Calculated properties

DD-PBE0 on HSE06 geometries run on 4H-SiC [P63mc], Ga on Si's site, 4H polytype, charge 0, spin 1/2, on the hexagonal site of Si, about C1 symmetry, nucleus: C with 4 Si at 1.89 to 1.90 Å, 6.27 Å from the atom with the most spin finished: A_iso(¹³C) = 4.64 MHz, b(¹³C) (where A∥ = a + 2b) = 6.74 MHz, local spin population from Voronoi analysis = 0.059 electrons
HSE06 run on cubic diamond (carbon), Mg-Sn pair (Mg(C)–Sn(C)), charge +2, spin 1, about C3v symmetry, nucleus: C with 4 C at 1.52 to 1.55 Å, 2.37 Å from the atom with the most spin, mean of 6 alike (remark: probably depends on the cell's size) finished: A_iso(¹³C) = 4.50 MHz, b(¹³C) (where A∥ = a + 2b) = 1.71 MHz, local spin population from Voronoi analysis = 0.023 electrons, s-projected spin magnetization within the atom's PAW sphere = 0.002 electrons, p-projected spin magnetization within the atom's PAW sphere = 0.017 electrons